formula; space group; case; theory; remark; result; expt.
EuIn2Si2; P4mm; +1.2% uniaxial strain along [001]; GGA-PBEsol; -; "largest single-site spin moment (m_max) 6.571 μ_B; E_strain 0.484 meV/atom; σ (uniaxial, tension positive) 0.649 GPa"; -
Nb2TaZr2N5; R3m; ε_biax = -0.75% in the (0001) plane; PET-MAD-S 1.6 (machine-learned potential); -; "E_strain 1.260 meV/atom; mean in-plane stress σ∥ (positive = tensile) -2.277 GPa"; -
Al2O3; P-3m1; -; PBE0; -; theoretical bandgap energy 7.19 eV; Al2O3 (α, R-3c): band gap = 8.8 eV (direct)
PtSnTe4; P2/m; -; GGA-PBEsol; -; V/N 26.9 Å³/atom; -
W2SeTe3; P-6m2; -; rev-vdW-DF2; doubtful; unit-cell parameter c 27.91 angstrom; -
NiPd; P-6m2; -; EAM (force field); -; V/N 13.3 Å³/atom; -
AlGa2PAs2; P3m1; -; GGA-PBE; without LO-TO splitting; highest Γ-point phonon frequency 397 1/cm; -
HfSi; Cmmm; Amm2 starting geometry; AM05; doubtful: it includes the strain energy of another functional's geometry; ΔE relative to Cmmm 0.10 meV/atom; -
BaCoV3O10; P-1; -; PBE+U; -; "a-axis lattice constant 6.232 angstrom; length of lattice vector b 7.426 angstrom; unit-cell parameter c 9.504 angstrom"; -
CrTa2C3; P-3m1; -; GGA-PBEsol; -; formation energy from the elements -0.39 eV/atom; -
PtIrSi2; Pmm2; -; GGA-PBEsol; -; "density of states within about 0.2 eV of the Fermi energy 0.381 states/eV per atom; average electron speed at the Fermi level 4.970 10⁵ m/s"; -
Sn2CuAu; Pnnm; uniaxial [010] strain of +2%; MACE-MPA-0 (machine-learned potential); -; V/N 21.8 Å³/atom; -
AlLaO3; I4/mcm; -; GGA-PBEsol; -; "ρ_calc 6.588 g/cc; nearest-neighbor distance averaged over all atoms 2.022 angstrom; a-axis lattice constant 5.329 angstrom; unit-cell parameter c 7.593 angstrom; shortest distance between aluminum and a neighbouring atom 1.898 angstrom"; AlLaO3 (pseudocubic perovskite, R-3c): density = 6.51 g/cm³ (single crystal, 298 K)
LiPtSi; F-43m; (001) plane strained biaxially by +3%, remaining dimensions unchanged; MACE-MPA-0 (machine-learned potential); -; lowest optical-branch frequency at the BZ center (negative for an imaginary mode) 205.6 1/cm; -
cubic Cs3Sb; Fm-3m; at 1 GPa; PBE0; -; theoretical bandgap energy 2.03 eV; Cs3Sb (DO3, Fm-3m) at ambient pressure: band gap = 1.6 eV
Cu3Rh; Cmmm; -; PET-OMat-S (machine-learned potential); without LO-TO splitting; highest Γ-point phonon frequency 263 1/cm; -
MnBi2GeTe5; P3m1; -; LDA; doubtful: it includes the strain energy of another functional's geometry; formation energy from the elements -0.03 eV/atom; -
BiGaFe3Mn3; P-6m2; uniaxial [0001] strain of -2%; GGA-PBE; -; "density of states within about 0.2 eV of the Fermi energy 0.805 states/eV per atom; near-EF spin polarization 18.49 %; largest single-site spin moment (m_max) 1.993 μ_B; E_strain 3.286 meV/atom; σ (uniaxial, tension positive) -4.356 GPa"; -
GaPdMn; P-62m; -; GGA-PBE; -; "a-axis lattice constant 7.317 angstrom; unit-cell parameter c 2.942 angstrom"; -
NiPdSi4; R-3m; in the CoNiSi4 lattice; GGA-PBEsol; -; density of states within about 0.2 eV of the Fermi energy 0.315 states/eV per atom; -
Ti3NbO8; C2/m; ε_biax = -1.2% in the (001) plane; PET-MAD-S 1.6 (machine-learned potential); -; V/N 10.7 Å³/atom; -
Al2CuPt; P2/m; ε_biax = +1.5% in the (001) plane; GGA-PBEsol; -; theoretical bandgap energy 0.00 eV; -
Ga3PSb2; P3m1; ε = +3% along [11-20], all other strain components zero; GGA-PBEsol; -; theoretical bandgap energy 0.00 eV; -
Ag2Te; Cmce; -; PBE+D3(BJ); doubtful: it includes the strain energy of another functional's geometry; ΔE relative to P21/c 67.13 meV/atom; -